Calculated properties

| Crystal | Space group | Case | Functional | Remark | Specific surface energy [J m⁻²] |
|---|---|---|---|---|---|
| CaNi3Al2 | Cmmm | (221) surface, no spin | DFT-r2SCAN | - | 1.49 |
| Cs24Pr7YO24 | Cm | (110) surface | DFT-r2SCAN | perhaps lowered by a distortion | 0.22 |